First-principles data

TaSnSe2 (P-6m2), uniaxially strained by -2.25% along [1-100]
functional: MACE-MPA-0 (machine-learned potential)
volume: 24 Å³ per atom

fluorite-type PtSn2 (Fm-3m), -2.4% biaxial strain in the (110) plane
functional: DFT-PBEsol
remark: without LO-TO splitting
highest zone-center phonon frequency: 158 cm⁻¹